r2SCAN+rVV10 run on ordered Hf₀.₅Zr₀.₅Mg₅ (space group No. 12) finished: theoretical band-gap energy = 0.0 eV
sX-LDA run on BiInSn (space group No. 216) finished: theoretical band-gap energy = 0.0 eV
PBEsol run on BeMgSe₂ (space group No. 122) finished: theoretical band-gap energy = 2.6 eV
HSE06 run on ordered Al₀.₅In₀.₅WO₄ (space group No. 164) finished: theoretical band-gap energy = 5.4 eV